Y3C(013) surface (space group Immm), terminated by a half-occupied layer of Y, with a half-occupied layer of Y, a half-occupied layer of C, a half-occupied layer of Y, a half-occupied layer of Y and Y beneath by r²SCAN+rVV10 => outer atoms move out from slab middle (Y) -0.34 Å
Ag7PS6(110) surface (space group P213), AgS2-terminated, with 2 Ag beneath by DFT (r2SCAN) => outer atoms move out from slab middle (Ag) -0.69 Å
MnNi5(131) surface (space group Cmmm), MnNi5-terminated, with MnNi5 beneath by DFT (r2SCAN) => outer atoms move out from slab middle (Ni) -0.05 Å, outer atoms move out from slab middle (Mn) 0.10 Å
Ba2BiAlS5(011) surface (space group Pnma), BaS-terminated, with BiS2 beneath by r²SCAN+rVV10 => outer atoms move out from slab middle (Ba) -0.16 Å, outer atoms move out from slab middle (S) -0.07 Å
CeCu2Ge2(103) surface (space group I4/mmm), Cu-terminated, with Ge beneath by DFT (r2SCAN) => outer atoms move out from slab middle (Cu) -0.44 Å
LuZn2 (space group Imma), (001) surface, ending in 2 Zn over Lu by DFT (r2SCAN) => outer atoms move out from slab middle (Zn) -0.08 Å
Zr5AgSb3(10-11) surface (space group P63/mcm), terminated by a half-occupied layer of Ag, with Zr beneath by DFT (r2SCAN) => outer atoms move out from slab middle (Ag) 0.24 Å
rock-salt stannous telluride(110) surface, SnTe-terminated, with SnTe beneath by r²SCAN+rVV10 => outer atoms move out from slab middle (Te) -0.04 Å, outer atoms move out from slab middle (Sn) -0.16 Å